| compound | case | functional | remark | result |
|---|---|---|---|---|
| α-cristobalite SiO2(101) with 4.9 single silanols per nm² | reaction O-SiMe3* + ZrCp(NMe2)3 → O-Zr(C5H5)(NMe2)2* + SiMe3(NMe2) (inhibitor's displacement; following O-H* + SiMe3(NMe2) → O-SiMe3* + HNMe2; the grafted Si is bonded to one O of the surface), 1.63 nm² cell | ωB97M-V//r2SCAN+rVV10 | not checked against measurements; a lower path may exist | energy barrier measured from the adsorbed state 2.11 eV; transition-state energy relative to the separated reactants 0.90 eV; activation energy of the reverse reaction starting from the adsorbed products 0.87 eV |
| fluorine-doped silicate glass (SiOF) with 7 at% F (Si36F8O68 supercell) | reaction Si-F + H2O → Si-OH + HF of one molecule with one Si-F bond, at the bond site of the lowest-energy saddle point identified | rev-vdW-DF2 on r2SCAN+rVV10 geometries | barely checked against measurements; the glass is a bond-switching model; probably about 0.2 eV too low, to judge by coupled cluster on molecules | energy barrier relative to the most stable pre-reaction complex at the bond 0.34 eV |
| slab of Ge(111) whose top-layer atoms are each capped with one H | etch step (*Ge)3GeH + HF(g) → (*Ge)3GeF + H2(g) (HF replacing H), simulation box with 1.25 nm² in-plane area | r2SCAN+rVV10 | this method missed its lab check on barriers | activation energy E_a with respect to the adsorbed reactant state 1.38 eV; transition-state energy relative to the separated reactants 1.21 eV; reverse barrier height measured from the adsorbed product state 1.65 eV |
| NH2/NH-terminated β-Si3N4(0001) (6.0 and 6.0 nm⁻², respectively) | etch step (*N)2(*NH)Si(NH2) + HF(g) + HF(g) → (*N)2(*NH)SiF + HF(g) + NH3(g) (HF replacing NH2, with a second HF as the proton's relay), periodic surface cell, 1.50 nm² in area | RPBE//r2SCAN+rVV10 | r2SCAN+rVV10 missed its lab check on barriers; a higher saddle may lie on the way; the saddle covers only a later part of the step | forward barrier measured from an intermediate 1.32 eV; transition-state energy relative to the separated reactants 0.34 eV |
| H-covered Si(110) | reaction GeCl4(g) + H* → GeCl3* + HCl(g) (exchange with a surface group; the two bonds swap partners) at a surface Si atom, 1.25 nm² cell | HSE06-D3(BJ)//r2SCAN+rVV10 with a ωB97M-V cluster correction | not checked against measurements | reaction barrier with respect to the adsorbed initial state 2.68 eV; transition-state energy relative to the separated reactants 2.28 eV; E_a,rev (from adsorbed products) 2.58 eV; overall E_a (max. rise from any state to a later state, incl. desorption) 2.68 eV |
| otherwise clean pseudomorphic Si0.5Ge0.5(001)-2×1 on Si (−2.0% in-plane strain) | reaction PH* → P* + H* (decomposition of an adsorbed fragment; the group's H moves to a surface Si atom that is two bonds from its site) bridging the two atoms of one dimer (Si and Si), slab model with a 2.36 nm² lateral cell | HSE06-D3(BJ)//r2SCAN+rVV10 | r2SCAN+rVV10 missed its lab check on barriers; one random arrangement of the alloy; the path was followed in a higher electronic state | E_a 1.21 eV; backward reaction barrier 1.11 eV |
| amorphous HfO2 with 6.7 OH per nm² | reaction O-H* + Ru(cymene)(chd) → O-Ru(cymene)(chd·H)* (Ru(cymene)(chd) = (1,3-cyclohexadiene)(p-cymene)ruthenium), 1.19 nm² cell | HSE06-D3(BJ)//r2SCAN+rVV10 | r2SCAN+rVV10 missed its lab check on barriers; a lower path may exist; one patch of a glass that a learned potential made | reaction barrier from the adsorbed state 1.32 eV; transition-state energy relative to the separated reactants -0.44 eV |
| amorphous TiO2 with 4.1 OH/nm² | reaction O-H* + Ru(tmm)(CO)3 → O-Ru(CO)3(tmm·H)* (Ru(tmm)(CO)3 = tricarbonyl(trimethylenemethane)ruthenium), 1.46 nm² of surface per supercell | HSE06-D3(BJ)//r2SCAN+rVV10 | r2SCAN+rVV10 missed its lab check on barriers; one patch of a glass that a learned potential made | reaction barrier from the adsorbed state 1.25 eV; transition-state energy relative to the separated reactants 0.22 eV |